Simulation summary

According to hybrid DFT (HSE06), a two-dimensional crystal of GaSe has an ionization potential (IP) of 6.25 eV. At the DFT (PBEsol) level, ordered Ga0.5Al0.5P0.5Sb0.5(11-20) in R3m (4.1 Å thick film) shows an ionization potential (IP) of 5.41 eV. According to DFT (PBEsol), a two-dimensional crystal of ordered Hf0.75Zr0.25S3 has an ionization potential (IP) of 5.91 eV. According to HSE06@PBE, the (110) surface of vacancy-ordered double perovskite Cs2SnCl6 in Fm-3m (11.0 Å film) has an ionization potential (IP) of 8.17 eV. According to LAK, a two-dimensional crystal of ordered MoSe1.75S0.25 in R3m (2-layer) (remark: doubtful) has an ionization potential (IP) of 5.17 eV. According to hybrid DFT (HSE06), a sheet of Sb2Te3 in R-3m (1 layer) has an ionization potential (IP) of 5.12 eV. According to HSE06@PBE, a two-dimensional crystal of ordered GaTe0.5Se0.5 (remark: doubtful) has an ionization potential (IP) of 5.90 eV. At the DFT (PBEsol) level, ordered Ga0.2Al0.8As(0 1 0) in Cm (6.0 Å thick film) shows an ionization potential (IP) of 5.31 eV.